Simulation summary

the reaction cyclo[CCHCHCHCHCHCHCH]* → CHCHCHCHCCHCHCH* on Al-terminated θ-CuAl2(001) / RPBE//rev-vdW-DF2 (remark: not checked against measurements) / energy of reaction with all species adsorbed separately: -0.19 eV
gaseous ReCp(CO)2(NCMe), NCMe: acetonitrile / PBE0-D3(BJ) / dipole moment of the molecule, μ: 6.47 D / orbital energy of the HOMO: -5.43 eV / computed ε_LUMO − ε_HOMO: 4.84 eV / zero-point vibrational correction: 392.3 kJ/mol / absolute entropy at 298 K (standard state): 497 J/(mol K) / harmonic frequency of the mode with the highest IR intensity: 1995 cm-1
Mg in place of one Cu atom 2.1 Å below the Cu(111) surface / BEEF-vdW on rescaled rev-vdW-DF2 geometries (remark: the same calculation in rev-vdW-DF2 missed its lab check on pure metals) / Mg-for-Cu substitution energy vs. solid magnesium and copper: -0.16 eV / E_segr from a like site at 4.1 Å depth to this site (negative if exothermic): -0.03 eV
gaseous RuHCl3⁻, doublet, anion of: trichlorohydridoruthenium / ωB97M-V//ωB97X-D3(BJ) (remark: a ground state's spin is unsure) / electronic spin-state splitting E_quartet − E_doublet: 0.08 eV
amorphous SiO₂ with 4.1×10¹⁴ OH/cm², reaction [C4H10O2Si]H* + HfCp(NMe2)3 → [C4H10O2Si]Hf(C5H5)(NMe2)2* + HNMe2 (HfCp(NMe2)3 = (cyclopentadienyl)tris(dimethylamido)hafnium) at a full inhibitor layer of butyltrihydroxysilane (bound by Si(nBu)(OH)3 + H* → SiC4H11O2* + H2O; 2.8 per nm²), 1.45 nm² cell / HSE06-D3(BJ)//r²SCAN+rVV10 (remark: not checked against measurements; from a constrained structure, not a true saddle; one patch of a glass that a learned potential made; the slab has a lower form; the true top may be higher) / TS energy relative to separated reactants: -0.38 eV / transition-state energy relative to the adsorbed state: 0.61 eV
gaseous HfBr3⁻, singlet, anion of: hafnium tribromide / ωB97X-D3(BJ) / zero-point energy E_ZP: 0.048 eV
monoclinic hafnium oxide, complex of oxygen-site nitrogen and interstitial hydrogen, charge +2, at a 3-fold site of O, C1 symmetry, atom: the defect's N, with 1 H, 1 O and 2 Hf as neighbours / r²SCAN / Einstein frequency along the stiffest axis (all other atoms fixed): 993 cm-1 / single-atom vibrational frequency along the axis of intermediate stiffness with all other atoms frozen: 705 cm-1 / Einstein-oscillator wavenumber ν̃_E for one atom vibrating along its axis of smallest force constant in an otherwise rigid lattice: 545 cm-1
atomic Ni adsorbed on Ni-terminated δ-Ni2Si(100) (axes b < a < c) / rev-vdW-DF2 / minimum adsorbate–surface Ni–Si distance: 2.31 Å / minimum Ni-Ni bond length between adsorbate and surface: 2.36 Å
KTaO₃ defect pyrochlore, stress-free / r²SCAN+rVV10 (remark: not checked against measurements; the defect-pyrochlore cell's phonons weren't tested) / E − E_perovskite: 339.4 meV per formula unit
gaseous IrOBr, name: bromooxoiridium / ωB97M-V without VV10//ωB97X-D3(BJ) / permanent dipole moment (PDM): 1.25 D
ruthenium aluminide (space group Pm3̄m), random distribution of interstitial carbon, 6.1 per 100 lattice sites, atoms at rest, averaged over directions / r²SCAN + Kubo-Greenwood on PBEsol geometries (remark: not checked against measurements) / residual resistivity ρ_0: 29.4 uOhm cm / concentration-normalised residual resistivity of the defects: 4.8 μΩ cm per % of sites
amorphous indium zinc oxide with an atomic In:Zn ratio of 1:1, O atom (bonded to 3 In and 1 Zn at 1.93 to 2.27 Å), defect-free, quenched sample 3 / HSE06 on r²SCAN geometries (remark: such values missed their lab check; a learned potential made the glass) / ¹⁷O quadrupolar coupling constant C_Q: 2.16 MHz
amorphous Ga-Zn oxide (Ga:Zn = 1:1), Ga atom (neighbours O at 1.88, 1.89, 1.95, 1.99 and 2.00 Å; nearest metal Ga at 3.11 Å; 5.58 Å from the defect) at an O vacancy holding one H (charge 0; as H on metal; the missing O was bonded to 2 Ga and 1 Zn; nearest metals Zn at 1.9 Å, Ga at 1.9 Å, Ga at 2.3 Å, Zn at 3.3 Å and Ga at 3.3 Å) / r²SCAN (remark: not checked against measurements; a learned potential made the glass; this method's Ga and In couplings were 30 to 70% too small in two measured radicals; the isotropic part lacks core polarization; this form is never the stable one in HSE06) / ⁶⁹Ga isotropic hyperfine coupling constant: -16.4 MHz / ⁶⁹Ga principal HFCC (smallest in magnitude): -16.1 MHz / intermediate-magnitude principal value of the ⁶⁹Ga hyperfine tensor: -16.4 MHz / largest-magnitude principal value of the ⁶⁹Ga hyperfine tensor: -16.7 MHz
amorphous gallium zinc oxide with an atomic Ga:Zn ratio of 1:5, Zn atom (neighbours O at 1.89, 2.00, 2.01 and 2.05 Å; nearest metal Zn at 2.82 Å; 2.89 Å from the defect) at interstitial H (charge 0; as H on metal; nearest metals Zn at 1.8 Å, Zn at 1.8 Å, Zn at 2.7 Å, Zn at 2.9 Å and Zn at 2.9 Å) / HSE06 on r²SCAN geometries (remark: a learned potential made the glass; the isotropic part lacks core polarization; this form is never the stable one in HSE06) / isotropic ⁶⁷Zn hyperfine coupling constant: -4.8 MHz / ⁶⁷Zn hyperfine principal value (smallest in magnitude): -4.5 MHz / principal value of A(⁶⁷Zn) with the second-largest magnitude: -4.9 MHz / largest-magnitude ⁶⁷Zn A-tensor principal component: -5.0 MHz
HfF₄(100) with one added HfF₄ unit, reaction Hf* + 4 F* + 3 Al(CH3)3(g) → HfF(CH3)3(g) + 3 AlF(CH3)2(g) at the added Hf atom (originally bonded to 6 F), 1.52 nm² cell / r²SCAN+rVV10 (remark: this method missed its lab check on which materials etch) / total reaction energy per atom removed: 2.84 eV
amorphous multicomponent oxide with In, Ga and Zn cations in a mole ratio of 4:1:1, In atom (bonded to 6 O at 2.11 to 2.32 Å), defect-free, quenched sample 3 / LAK on r²SCAN geometries (remark: such values missed their lab check, which had only other elements; a learned potential made the glass) / ¹¹⁵In NMR quadrupolar coupling parameter C_Q: -213 MHz
hydroxylated α-Al₂O₃(0001) (15.3 bridging OH/nm²), band of the wag of SiH2 bonded to Cl and O (mixed with the scissor of SiH2 bonded to Cl and O; bend of OH bonded to two Al; one mode per cell) at the reacting site after the step O-H* + SiH2Cl2 → O-SiH2Cl* + HCl, 1.4 nm² cell / r²SCAN+rVV10 (remark: such values missed their lab check in r2SCAN+rVV10; the product may have lower forms) / harmonic frequency: 918 cm-1 / ν̃_harm with H replaced by ²H: 693 cm-1
bare Mo(110) slab, MoOF4 adsorbed on a full inhibitor layer of acetylacetone (enol) (bound by Hacac → C5H7O2* + ½ H2; 3.3 per nm²), less one molecule per cell,, 1.54 nm² cell / r²SCAN+rVV10 (remark: not checked against measurements) / molecular adsorption energy, E(surface + molecule) − E(surface) − E(molecule): -3.30 eV
the reaction RhO(chd)* → Rh(chd)* + O* on Rh(211), chd: 1,3-cyclohexadiene / rev-vdW-DF2 (remark: this method missed its lab check) / energy barrier for the surface reaction from the adsorbed initial state: 0.15 eV
wz-GaN with a cation-site Dy concentration of 33.3%, stress-free, one quasi-random Ga32Dy16N48 cell, lowest unconstrained path found for polarization reversal in 48 formula units / PBEsol (remark: not checked against measurements) / switching barrier E_b: 54.5 meV per formula unit
amorphous In-Ga-Zn oxide (In:Ga:Zn = 1:4:1), O atom (neighbours Ga at 1.88 Å (which has 4 O), Ga at 1.88 Å (4 O), In at 2.16 Å (5 O); 2.19 Å from the defect) at an O vacancy (charge +1; the missing O was bonded to 1 In and 2 Ga; nearest metals Ga at 1.8 Å, Ga at 1.9 Å, In at 2.2 Å, Ga at 3.0 Å and Ga at 3.2 Å) / HSE06 on r²SCAN geometries (remark: not checked against measurements; a learned potential made the glass; this form is never the stable one in HSE06) / one-third of the trace of the ¹⁷O hyperfine tensor: -69.0 MHz / smallest-magnitude principal component of the oxygen-17 hyperfine interaction: -49.0 MHz / principal ¹⁷O hyperfine coupling constant of intermediate magnitude: -50.0 MHz / ¹⁷O hyperfine tensor eigenvalue of greatest magnitude: -109 MHz
a-Ga-Zn-O (Ga:Zn = 2:1) containing an H_i defect, 168-atom sample no. 1 / HSE06 (relaxed in HSE06) + transition-state theory with r²SCAN prefactors (remark: a learned potential made the glass; the activation energy is too high, to judge by measurements) / Arrhenius activation energy of the defect diffusivity (q = +1, 100–400 °C): 1.15 eV / log10 of the Arrhenius prefactor of the diffusivity in cm²/s for charge +1 between 100 and 400 °C: -1.1
imidazole adsorbed on Si0.5Ge0.5(100)-(2×1), with one H on each dimer atom, coverage 0.82 per nm², intact / r²SCAN+rVV10 (remark: one random arrangement of the alloy) / net QTAIM charge of the adsorbate: -0.01 e / adsorption-induced vacuum level shift: -0.02 eV
single Rh_ad on bare, dimerized Ge(100) (buckled, p(2×2)), including any reaction with the surface / rev-vdW-DF2 (remark: the same calculation in r2SCAN+rVV10 missed its lab check; an atom lies within the surface; it reacts with the surface, and a lower structure may well be missing) / −E_ads, relative to the free atom (positive for stable adsorption): 5.17 eV